{"compound": "Si(CH₃)(OH)₂–OSiH₃ + H₃O⁺(aq) (Si–O acid hydrolysis, low-k OSG cluster model)", "system": "4 further explicit waters, etchant at 1 mol/L, associative path", "method": "ωB97M-V/SMD//B3LYP-D4", "remark": "this method missed its lab check; the change with temperature is unreliable; probably too high, as the hydronium must stay beside the bond", "Gibbs energy barrier at 80 °C (largest rise from the reactants or any minimum reached first) [kJ/mol]": 94.4, "log10 of the Eyring rate per bond in s⁻¹ (80 °C, 1 mol/L of etchant)": -1.1, "Gibbs energy barrier at 160 °C (largest rise from the reactants or any minimum reached first) [kJ/mol]": 110.8, "log10 of the Eyring rate per bond in s⁻¹ (160 °C, 1 mol/L of etchant)": -0.4}